DFT results

Within PBEsol on HSE06 geometries, the Si–Zr complex (SiHf–ZrHf) in monoclinic HfO₂ (P2₁/c) (charge +1, spin 1/2, about C1 symmetry, nucleus: Hf with 7 O at 2.05 to 2.23 Å, 2.18 Å from the atom with the most spin) (remark: the isotropic part lacks core polarization) is found to have an isotropic component of the ¹⁷⁷Hf hyperfine tensor of -7.99 MHz and a ¹⁷⁷Hf dipolar HFC A_dip (A∥ = A_iso + 2A_dip) of 0.39 MHz.
Within r²SCAN, Mg- and Mo-codoped o-HfO₂ (Pca2₁), Mg at 3.12% and Mo at 3.12% of the cation sublattice (stress-free, one quasi-random Hf30MgMoO64 cell, single domain, axis 1 the long one and 3 along the polarization as counted from fluorite) (remark: not checked against measurements) is found to have an elastic constant C44 of 91 GPa, an elastic constant C55 of 84 GPa and an elastic constant C66 of 126 GPa.